Calculated properties

Formula & Space group & System & Theory & Volume per atom [Å^3/atom] \\
\hline
ordered In0.5Ga0.5AlSe3 & No. 146 & - & optB88-vdW & 23 \\
SnSiO$_{4}$ & F222, #22 & -1% biaxial strain in the (001) plane & MACE-MPA-0 (machine-learned potential) & 18 \\